{"compound": "amorphous InGaZnO4 of low density (4.75 g/cm³)", "system": "O atom (bonded to 1 In and 2 Zn; 3.54 Å from the defect) at an O vacancy holding one H (charge -1; as H on metal; the missing O was bonded to 2 In and 1 Zn; nearest metals In at 1.4 Å, In at 2.4 Å, Zn at 2.6 Å, Ga at 3.1 Å and In at 3.7 Å)", "method": "LAK on r²SCAN geometries", "remark": "such values missed their lab check; a learned potential made the glass; metals trap two of the electrons, and in HSE06 such forms are almost never as stable as charge +1", "NQCC C_Q for ¹⁷O [MHz]": -4.24}